First-principles data

* Pd<sub>8</sub>BiTe<sub>2</sub> (Cm, #8): r2SCAN nearest-neighbour Pd–Te distance 2.60 Å, nearest-neighbour Pd–Bi distance 2.71 Å
* Au<sub>4</sub>Zn<sub>3</sub> (I4/mmm, #139): r2SCAN unscreened free-electron (Drude) plasma energy 7.65 eV, lowest of the three principal unscreened plasma energies 7.03 eV, −ε′/ε″ (633 nm) 2.3, solar absorptivity of the opaque material 18 %, VLT (10 nm film) 33 %, bandwidth of hyperbolic dispersion 0.00 eV
* Zr<sub>5</sub>Si<sub>2</sub>P<sub>2</sub> (Cmce, #64): r2SCAN formation energy -1.22 eV/atom
* Ba<sub>3</sub>YIn<sub>4</sub> (P4/mmm, #123): r2SCAN number of electrons in occupied 5p states per Ba atom 5.9, mean energy of the filled barium 5p states measured from the Fermi level -14.07 eV, number of electrons in occupied 4d states per Y atom 2.0, mean energy of the filled yttrium 4d states measured from the Fermi level -1.89 eV, number of electrons in occupied 5s states per In atom 1.5, mean energy of the filled indium 5s states measured from the Fermi level -5.11 eV
* Ag<sub>5</sub>Au<sub>2</sub>Zn<sub>5</sub> (C2/m, #12): r2SCAN free-carrier plasma frequency 7.53 eV, root mean square (RMS) electron velocity on the Fermi surface 12.0 ×10⁵ m/s, resistivity–mean free path product (ρλ) 10.9 ×10⁻¹⁶ Ω m², min. plasma freq. 6.74 eV, maximum Drude plasma frequency 7.96 eV, ρλ product along the best axis 9.97 ×10⁻¹⁶ Ω m²
* C19H16AuClN2 (Cc): r2SCAN+rVV10 electron m* at 3° relative to the c axis 2.7 m0, effective electron mass at 3° to the a* axis 13 m0, b-axis electron effective mass 26 m0
* Rb<sub>3</sub>CeSc<sub>2</sub>Se<sub>6</sub> (C2/m, #12): r2SCAN+rVV10 opposite-spin valence band edge below the VBM 1.39 eV, energy of the other spin channel's band edge above the conduction band minimum 0.04 eV
* Ti<sub>8</sub>MoSi<sub>2</sub> (C2/m, #12): r2SCAN absorptive part ε<sub>2</sub> of the interband dielectric function averaged from 800 to 2500 nm 45